First-principles data

hydroxylated α-cristobalite SiO2(101) (single silanols, 4.9 OH/nm²), band of the twist of CH2 bonded to C and N (mixed with the wag of CH2 bonded to two C; the higher in wavenumber of 2 such; one mode per cell) at the reacting site after the step O-H* + SiMe3(NC4H8) → O-SiMe2(NC4H8)* + CH4, A_cell = 1.6 nm² / GGA-PBEsol (remark: not checked against measurements; the product may have lower forms; rough, from few k-points) / infrared intensity (per cell, summed over both in-plane directions): 1.7 km/mol